First-principles data

TiSi(210) slab with one W atom substituted at the Ti site 0.8 Å below its Si/Ti-terminated surface, axes b < c < a
functional: RPBE on rescaled rev-vdW-DF2 geometries
remark: the same calculation in rev-vdW-DF2 missed its lab check on pure metals
substitution energy of W for Ti relative to bulk W and bulk Ti: 1.12 eV
segregation energy E_seg with respect to the same type of site at a depth of 5.1 Å (negative if this site is favoured): -0.20 eV

amorphous Ga-Zn oxide (Ga:Zn = 1:2), O atom (bonded to 1 Ga and 3 Zn; 3.78 Å from the defect) at an O vacancy holding two H (charge +2; as one H on metal and a hydroxyl; the missing O was bonded to 1 Ga and 3 Zn; nearest metals Ga at 1.7 Å, Zn at 2.1 Å, Zn at 2.3 Å, Zn at 2.9 Å and Ga at 3.4 Å)
functional: LAK on r²SCAN geometries
remark: such values missed their lab check; a learned potential made the glass
¹⁷O quadrupole coupling constant (C_Q): 2.57 MHz

Cl-atom loss on electron ionization of gaseous TeCl(NiPr2) (products: Te(NiPr2)⁺ + Cl + 2 e⁻)
functional: CCSD(T)//ωB97X-D3(BJ)
remark: not checked against measurements; a ground state's spin is unsure
thermochemical threshold at 0 K: 9.79 eV

single V atom on S-deficient freestanding monolayer 1T-PtS2, one S atom removed from the top surface, where it lands from above, in a periodic sheet of 47 atoms
functional: HSE06+rVV10 on r²SCAN+rVV10 geometries
highest occupied molecular orbital (HOMO) energy with respect to the vacuum on the atom's side of the sheet: -6.55 eV
lowest unoccupied eigenvalue aligned to the electrostatic vacuum potential on the atom's side: -4.26 eV